| compound | case | theory | remark | result |
|---|---|---|---|---|
| Hf(NMe2)4 adsorbed on fluorinated monoclinic HfO2(-111), with 18.3 F per nm² | molecularly adsorbed at 0.76 per nm² | r2SCAN+rVV10 | the surface is metastable, as it has a lower form; a bond of the surface opens | shortest adsorbate–surface Hf–F distance 2.15 Å; shortest adsorbate–surface N–Hf distance 2.16 Å; maximum change in Hf–N bond length upon adsorption 0.319 Å; maximum change in C–N bond length upon adsorption 0.042 Å; maximum change in C–H bond length upon adsorption -0.015 Å |
| Hf(NEtMe)4 adsorbed on fluorinated monoclinic ZrO2(-111), with 18.0 F per nm² | molecularly adsorbed at 0.75 per nm² | r2SCAN+rVV10 | partly dissociated, with a bond stretched by over 18%; the surface is metastable, as it has a lower form; a bond of the surface opens | shortest adsorbate–surface Hf–F distance 2.30 Å; shortest adsorbate–surface N–Zr distance 2.15 Å; maximum change in Hf–N bond length upon adsorption 0.401 Å; maximum change in C–N bond length upon adsorption 0.053 Å; maximum change in C–H bond length upon adsorption -0.012 Å |
| HfCp(NMe2)3 adsorbed on fluorinated wurtzite ZnO(10-10), with 11.9 F per nm² | molecularly adsorbed at 0.50 per nm² | r2SCAN+rVV10 | the surface is metastable, as it has a lower form; a bond of the surface opens | shortest adsorbate–surface Hf–F distance 2.17 Å; shortest adsorbate–surface N–Zn distance 1.94 Å; maximum change in Hf–N bond length upon adsorption 0.286 Å; maximum change in Hf–C bond length upon adsorption -0.085 Å; maximum change in C–N bond length upon adsorption 0.038 Å |